At the r2SCAN level, Na2Li(NH2)3 (P42/m, #84) shows an electron effective mass m* of 0.48 m_e.
At the r2SCAN+rVV10 level, Cs2TlCa2Cl7 (I4/mmm) shows an electron effective mass m* of 1.00 m_e.
At the r2SCAN+U+rVV10 level, Ti3TeI4Br3 (P3m1) shows an electron effective mass m* of 8.50 m_e.
At the r2SCAN level, Ge7Si25 (P1) shows an electron effective mass m* of 0.28 m_e.
At the r2SCAN+rVV10 level, C5H9NO2PbS (P21, #4) shows an electron effective mass m* of 1.70 m_e.
At the r2SCAN+rVV10 level, Gd4ReBr4 (P4/ncc) shows an electron effective mass m* of 1.60 m_e.
According to r2SCAN+rVV10, hexagonal CdSe has an electron effective mass m* of 0.11 m_e. Experiment gives CdSe (P63mc) an electron mass of 0.13 m_e (mean value).
At the r2SCAN+rVV10 level, FrNaTe (P4/nmm) shows an electron effective mass m* of 0.22 m_e.
At the r2SCAN+U level, SrFeCr2O8 (C2/m) shows an electron effective mass m* of 4.10 m_e.
According to r2SCAN, ZnPtTeO6 (P-31c) has an electron effective mass m* of 0.41 m_e.
At the r2SCAN level, CsAu (Cmcm, #63) shows an electron effective mass m* of 0.29 m_e.
According to r2SCAN, NaCdAlF6 (Pnma, #62) has an electron effective mass m* of 0.70 m_e.
At the r2SCAN level, HgF2 (Fm-3m) shows an electron effective mass m* of 0.32 m_e.
At the r2SCAN level, YCuS2 (P212121, #19) shows an electron effective mass m* of 0.63 m_e.
At the r2SCAN level, La2WO6 (C2/c, #15) shows an electron effective mass m* of 4.70 m_e.
According to r2SCAN+rVV10, C10H5ClO3 (P-1, #2) has an electron effective mass m* of 4.00 m_e.
At the r2SCAN level, Rb2EuP2O7 (C2/c, #15) shows an electron effective mass m* of 0.49 m_e.
At the r2SCAN+U level, K3CeV2O8 (P-3m1, #164) shows an electron effective mass m* of 2.00 m_e.
According to r2SCAN, Tl4CaPu3O12 (Im-3m, #229) has an electron effective mass m* of 3.30 m_e.
At the r2SCAN+rVV10 level, RbLiPbSe2 (C2/m, #12) shows an electron effective mass m* of 0.37 m_e.
At the r2SCAN+U level, ZnCoRhO4 (Imma, #74) shows an electron effective mass m* of 0.82 m_e.
At the r2SCAN+rVV10 level, C15H15F2N3O4S (P-1) shows an electron effective mass m* of 11.00 m_e.
According to r2SCAN+rVV10, C11H14BrKN4O2Pt (C2/m, #12) has an electron effective mass m* of 3.80 m_e.